Calculated properties

compound; system; functional; remark; energy relative to AbA BcB stacking [meV per unit cell]; van der Waals gap (distance between facing atomic planes) [Å]; out-of-plane potential difference (top minus bottom, in vacuum) [mV]
bilayer of H-MoSeTe (Se-Mo-Te from the bottom) with its upper layer shifted 5/6 of the cell's long diagonal from AbA AbA stacking; sites lettered from the bottom, anions in capitals, AbA BcB is at 1/3; r2SCAN+rVV10; not checked against measurements; 53.08; 3.769; 1450.1